Al2SiO5 (Pnma): calculated and measured properties

Lattice thermal conductivity at 300 K: calculated: Boltzmann equation in PET-MAD, on a structure that the potential relaxed and DFT didn't, by the Boltzmann equation in a learned potential 17.14 W/(m K) | lab: 9.1 W/(m K) (thermal conductivity, sillimanite, 293 K)